Q: What does LAK on r2SCAN geometries give for an In atom (bonded to 6 O at 2.11 to 2.29 Å) in amorphous indium gallium zinc oxide with an atomic ratio of In:Ga:Zn = 3:2:1 (quenched structure 3, no defects) (remark: such values missed their lab check, which had only other elements; a learned potential made the glass; the sign means little, as η is near 1)?
A: The quadrupole coupling C_Q of ¹¹⁵In is -136 MHz.

Q: What does r2SCAN with semicore states give for an In atom (bonded to 5 O at 2.02 to 2.32 Å) in In₂O₃ (amorphous) (quenched structure 5, no defects) (remark: such values missed their lab check, which had only other elements; a learned potential made the glass)?
A: The quadrupole coupling C_Q of ¹¹⁵In is -337 MHz.